DFT results

Crystal  Functional  Remark  Log10 of an upper bound on the rate constant in s⁻¹ (300 °C, in 100 Pa of N2)
gas-phase reaction MoOBr3 → MoBr3 + O  a collision-limit estimate on CCSD(T)//PBE0-D3(BJ) with Lindemann falloff  not checked against measurements  -37.2